Computed values

intermetallic TiMoPd6 [Pmm2] / AM05 / electronic DOS in a window of about ±0.4 eV centered on the Fermi energy: 0.688 states/eV per atom